DFT results

compound & symmetry & theory & result \\
\hline
trigonal CsFe(SeO4)2 & P-3m1 & r2SCAN+U & formation energy from the elements -1.20 eV atom⁻¹ \\
Ce3B2N4 & Immm & r2SCAN & net spin moment 0.24 μB/atom \\